A neutral V$_{Si}$ center (site 1 of 5) in trigonal SnSi$_{5}$C$_{6}$ (P3m1) (simulation box of 36 atoms) was studied in PBE, where its mean radial displacement of the defect's first coordination shell (positive outward) equals 0.339 angstrom and its maximum host-atom displacement equals 0.389 angstrom. Within PBEsol, TiTaO4 (I41md) is found to have a lattice parameter a of 6.682 angstrom, a unit cell dimension c of 5.978 angstrom, a mass per unit volume of 7.287 g/cm³, a mean nearest-neighbour distance of 1.989 angstrom and a separation of the closest pair of atoms of 1.972 angstrom.